Computed values

Task: estimate the r2SCAN+rVV10 result for TiCp2Cl2 adsorbed on hydroxylated α-Al2O3(0001), with 15.3 bridging OH per nm² (coverage 0.73 per nm², intact).
Answer: shortest O-H···Cl hydrogen bond length, from surface H to acceptor Cl 2.39 Å, maximum change in Ti–C bond length upon adsorption -0.040 Å, maximum change in Ti–Cl bond length upon adsorption 0.037 Å and largest change in C-C bond length on adsorption 0.017 Å

Task: estimate the r2SCAN+rVV10 result for HBr on amorphous SiO<sub>2</sub> with 4.1 Si-CH<sub>3</sub> groups/nm² (coverage 0.69 per nm², intact) (remark: one small patch, and a learned potential made the glass).
Answer: shortest H-bond distance r(H···O), adsorbate Br-H donor 2.02 Å and maximum change in Br–H bond length upon adsorption 0.017 Å

Q: What does r2SCAN+rVV10 give for HNMe2 adsorbed on β-Si3N4(0001) with 6.0 OH and 6.0 NH per nm² (coverage 0.67 per nm², intact) (remark: the surface is metastable, as it has a lower form)?
A: The shortest O-H···N hydrogen bond length, from surface H to acceptor N is 1.51 Å and the maximum change in C–N bond length upon adsorption is 0.013 Å.

Q: What does r2SCAN+rVV10 give for SiCl4 adsorbed on Si0.5Ge0.5(100), with OH on each dimer's Si and H on its Ge, on alternate sides of the row (coverage 0.82 per nm², intact) (remark: one random arrangement of the alloy)?
A: The shortest O-H···Cl hydrogen bond length, from surface H to acceptor Cl is 2.57 Å and the maximum change in Si–Cl bond length upon adsorption is 0.009 Å.